Simulation summary

We ran vdW-DF-C09 on LiFeNbO$_{4}$ in Imma (+3% shear deformation between [100] and [010]) and found that its net magnetization is 0.57 μB/atom.

We ran DFT-PBE on ReTe$_{2}$ in Pa$\bar{3}$ ((110) biaxial strain, ε = -0.8%) and found that its net magnetization is 0.24 μB/atom.